Computed values

We ran SevenNet-l3i5 (machine-learned potential) on Ti5S4Se6 (Cm) (Cm order with 47% unlike pairs) (remark: doubtful: it includes the strain energy of another functional's geometry) and found that its energy relative to the C2/m order with 53% unlike pairs is -5.477 meV/atom.